Simulation summary

HfZrSe4 (P4/nbm) was studied in PBEsol (remark: doubtful: the gap is so narrow that the bands may be inverted), where its me* equals 0.51 m_e.
AgCu3In2 (Amm2) (+2.4% biaxial strain in the (001) plane, other dimensions held) was studied in PW91, where its average DOS within approximately ±0.2 eV of the Fermi level equals 0.265 states/eV per atom.